Computed values

A Zr–vacancy defect pair (Zr_Hf–v_O) in monoclinic HfO₂ (P2₁/c, No. 14) (on O bonded to 3 Hf at 2.08 Å on average, magnetization 1 μB per cell at charge +1 and 0 μB per cell at charge 0, not the lowest-energy form at charge 0) was studied in DD-r2SCAN (remark: such values missed their lab check), where its vertical optical emission energy, conduction band to defect, charge +1 before capture equals 0.98 eV and its vertical absorption energy for exciting an electron from the defect at charge 0 to the conduction band equals 3.03 eV.